Calculated properties

Task: estimate the MS2 result for BaSrInRh3O8 (space group R3m) (remark: doubtful: it includes the strain energy of another functional's geometry).
Answer: energy of formation -1.52 eV/atom

Q: What does GGA-PBEsol give for PdPtZn10 (space group C2/m, no. 12)?
A: The energy of formation is -0.24 eV/atom.

Task: estimate the SG4 result for Hf3ZrGeSi (space group C2).
Answer: energy of formation -0.82 eV/atom

Task: estimate the HSE result for HfTiNi6 (space group P-6m2).
Answer: energy of formation -0.42 eV/atom

Q: What does HSE give for Y2IrSi2 (space group P4/mbm, no. 127)?
A: The energy of formation is -1.08 eV/atom.

Q: What does GGA-PBEsol give for Sn3Ge2CPb2 (space group R3m, no. 160)?
A: The energy of formation is 0.51 eV/atom.

Q: What does HSE give for SrAg5 (space group F-43m) (remark: doubtful: it includes the strain energy of another functional's geometry)?
A: The energy of formation is -0.14 eV/atom.

Task: estimate the HSE result for Pb3MoO6 (space group R-3, no. 148).
Answer: energy of formation -1.36 eV/atom

Q: What does r²SCAN give for CsAlC2S2O4 (space group P-1, no. 2)?
A: The energy of formation is -1.46 eV/atom.

Q: What does vdW-DF-cx give for CaNiCu2 (space group R3m, no. 160)?
A: The energy of formation is -0.02 eV/atom.

Task: estimate the MACE-MPA-0 (machine-learned potential) result for InAlBi2 (space group Pmmn).
Answer: energy of formation 0.10 eV/atom

Task: estimate the GGA-PBEsol result for ZnAlPO (space group Pca21, no. 29).
Answer: energy of formation -1.07 eV/atom

Task: estimate the SevenNet-l3i5 (machine-learned potential) result for MnAg8 (space group I4/mmm, no. 139) (remark: not the ground state).
Answer: energy of formation 0.06 eV/atom

Task: estimate the vdW-DF-cx result for SrPt5 (space group P6/mmm, no. 191).
Answer: energy of formation -0.50 eV/atom

Q: What does r²SCAN give for Mg3Co2Cu (space group Cmmm, no. 65)?
A: The energy of formation is 0.24 eV/atom.

Q: What does RPA@r2SCAN give for Ga2TaSbO8 (space group Cmmm, no. 65)?
A: The energy of formation is -2.20 eV/atom.